Calculated properties

Calculations on SrPbS2O6 in Pm with SevenNet-l3i5 (machine-learned potential) yield a polycrystalline shear wave velocity of 2.067 km/s and an elastic Debye temperature θD of 276.8 K. Calculations on a (100) film of Hf2Pd (about 8 Å thick, with Au for the outermost Pd) with r2SCAN+D3(BJ) yield a calculated band gap of 0.0 eV. Calculations on a two-dimensional (2D) nanosheet of HfVSe4 in No. 10 (1 layer) with DFT-LDA yield a DOS within ~0.2 eV of EF of 0.565 states/eV per atom, a spin polarization near the Fermi level of 56.34 % and a largest local spin magnetic moment μ_spin of 0.933 μ_B. Calculations on MoSSe in No. 164 with HSE06 hybrid DFT yield a calculated direct gap Eg,dir of 2.169 eV. With DFT (PBE), we obtain for Ti3CoPd2Ge3 in No. 38 a bulk modulus K of 155 GPa. With DFT (PBEsol), we obtain for Sb_{Ge} in KAgGeF6 in No. 216 (1 in 4) a total spin magnetic moment of the cell of 0.945 μ_B and a largest local spin magnetic moment μ_spin of 0.206 μ_B. Calculations on neutral Vac_{S} (site 3 of 4) in ordered Hf0.75Zr0.25S2 in No. 12 (24-atom cell, from the pure elements) with PBE+D3(BJ) yield an E_form of 4.3 eV. Calculations on ordered Ta0.8Nb0.2C in No. 166 with PET-OMAD-S (machine-learned potential) yield a G_VRH of 151.7 GPa, a Young's modulus (Voigt–Reuss–Hill average) of 389.3 GPa, an elastic stiffness constant C11 of 493.7 GPa, an elastic stiffness constant C12 of 179.5 GPa, an elastic stiffness constant C13 of 228.3 GPa and an elastic stiffness constant C33 of 438.1 GPa. Calculations on N_{O} (next to 1 Ti and 2 Zr) in ordered Zr0.5Ti0.5O2 in No. 26 (1 in 16) with RPBE yield a total spin magnetic moment of the cell of 1 μ_B and a largest local spin magnetic moment μ_spin of 0.731 μ_B. With r2SCAN+D3(BJ), we obtain for neutral Vac_{Cd} (11-fold site) in γ-brass Au5Cd8 (26-atom cell, Au-rich) (remark: doubtful: it includes the strain energy of another functional's geometry) an E_form of 0.4 eV. With r2SCAN meta-GGA, we obtain for TiNb2N3 in Cmcm a formation energy per atom of -1.5 eV per atom. With revTPSS, we obtain for ordered Mn2RuSi0.5Ge0.5 in No. 115 (remark: doubtful: the average over energy may be far from the value at the Fermi level itself, and can even change the other way) a spin polarization near the Fermi level of 85.06 %.